Calculated properties

trigonal Ti-Nb-Co compound TiNb₃Co₈ (P3m1), Ta incorporated on the Nb sublattice (Ta_Nb) (next to 12 Co and 4 Nb), 1 in every 9 substituted by r²SCAN+rVV10 (remark: doubtful: it includes the strain energy of another functional's geometry) -> substitution energy -0.1 eV
rhombohedral Br₂IK (R3̄m), neutral K-site vacancy (V_K), calculated in a cell of 28 atoms by r2SCAN -> calculated maximum gap around the Fermi energy 2.134 eV, calculated energy gap between occupied and unoccupied states 0.000 eV
hexagonal Ba-Pt-Cu compound BaPt₃Cu₂ (P6/mmm), La incorporated on the Ba sublattice (La_Ba), 1 in every 6 substituted by r²SCAN+SOC -> substitution energy -1.2 eV
TiNi2Al (Fm-3m) by PBEsol+DMFT -> maximum long-time d-shell magnetic moment in the paramagnetic phase 0.105 μB, maximum short-time (τ = 0) d-shell moment 1.605 μB, quasiparticle mass enhancement 1/Z 1.296
tetragonal Cd₂Hg₅Te₇ (cadmium mercury telluride) (I4̄m2), Tl incorporated on the Hg sublattice (Tl_Hg) (site 1 of 3), 1 in every 10 substituted by HSE06 -> calculated energy gap between occupied and unoccupied states 0.000 eV
CsBi₂F₇ (cesium bismuth fluoride), (100)-oriented slab, ~7 Å thick, indexed on the ordered crystal's axes, outermost F replaced by Cl by PBEsol -> valence band maximum below the vacuum level 7.3 eV
tetragonal Zr-Bi compound ZrBi (P4/nmm), neutral interstitial C (Cᵢ), calculated in a cell of 32 atoms by EV93 -> D(E) averaged from about 0.4 eV below to about 0.4 eV above EF 0.608 states/eV per atom
hexagonal La-Rh-In compound La₃Rh₂In₃ (P6̄2m) by HSEsol -> D(E) averaged from about 0.4 eV below to about 0.4 eV above EF 0.575 states/eV per atom
tetragonal Nb-Au-Zn compound NbAu₂Zn₃ (P4/mmm), (101) facet, slab thickness = 5.5 Å by HSE06 (remark: doubtful: it includes the strain energy of another functional's geometry) -> surface energy γ 1.3 J/m²
LaSnSe (P4/nmm), (100) surface, 4.2 Å film by LDA (remark: doubtful) -> D(E) averaged from about 0.2 eV below to about 0.2 eV above EF 0.176 states/eV per atom
trigonal CaAg₂S₂ (calcium silver sulfide) (P3̄m1) by HSE06 -> calculated maximum gap around the Fermi energy 1.843 eV, calculated energy gap between occupied and unoccupied states 1.843 eV
tetragonal PS₂Sc₄Si (I4̄m2), (100) facet, slab thickness = 10.5 Å by PBEsol -> workfunction 3.8 eV